Crystal, Space group, Method, Remark, Formation energy per atom [eV/atom]
LiSbS2, P3m1, r2SCAN+D3(BJ), doubtful: it includes the strain energy of another functional's geometry, -0.72
C2 Mn1 Ni1 O6, R-3, r2SCAN+rVV10, doubtful: it includes the strain energy of another functional's geometry, -1.64
Ti4S7Se, Pm, PBE, doubtful: it includes the strain energy of another functional's geometry, -1.25
Cs4 O7 V2, P63/mmc, PBE+U, -, -2.37